DFT results

| Compound | Symmetry | Method | Valence spin splitting [meV] | Valence spin splitting coefficient α [eV Å] | Conduction spin splitting [meV] | Conduction spin splitting coefficient α [eV Å] |
|---|---|---|---|---|---|---|
| C<sub>12</sub>H<sub>10</sub>ClF<sub>3</sub>O<sub>3</sub> | No. 2 | r2SCAN + SOC | 0.00 | 0.00 | 0.00 | 0.00 |
| Rb2KGaBr4 | P2/m | r2SCAN + SOC | 0.00 | 0.00 | 0.00 | 0.00 |